Calculated properties

ordered YGa2.5Al0.5 (space group I4/mmm, no. 139) / r2SCAN / unscreened free-carrier plasma energy ħω_p: 6.57 eV / lowest bulk plasmon energy: 14.32 eV / localized surface plasmon resonance quality factor −ε1/ε2 at 633 nm: 0.33 / solar energy absorption of an opaque layer: 30 % / light transmittance τv of a 10 nm layer: 12 % / bandwidth of hyperbolic dispersion: 0.00 eV
Co3Ru (space group P-6m2, no. 187) / r2SCAN / unscreened free-carrier plasma energy ħω_p: 5.26 eV / minimum unscreened plasma energy over polarizations: 2.23 eV / lowest bulk plasmon energy: 10.41 eV / localized surface plasmon resonance quality factor −ε1/ε2 at 633 nm: 0.43 / solar energy absorption of an opaque layer: 28 % / light transmittance τv of a 10 nm layer: 10 %
ordered Ba0.5Sr0.5Pd2Si (space group P-6m2, no. 187) / r2SCAN / unscreened free-carrier plasma energy ħω_p: 5.92 eV / minimum unscreened plasma energy over polarizations: 0.91 eV / lowest bulk plasmon energy: 11.24 eV / localized surface plasmon resonance quality factor −ε1/ε2 at 633 nm: 0.60 / solar energy absorption of an opaque layer: 37 % / light transmittance τv of a 10 nm layer: 49 %
YbPd2Sn (space group Fm-3m) / r2SCAN / unscreened free-carrier plasma energy ħω_p: 5.29 eV / lowest bulk plasmon energy: 13.49 eV / localized surface plasmon resonance quality factor −ε1/ε2 at 633 nm: 0.66 / solar energy absorption of an opaque layer: 38 % / light transmittance τv of a 10 nm layer: 40 % / mean ε2 over 800–2500 nm (interband only, no Drude term): 21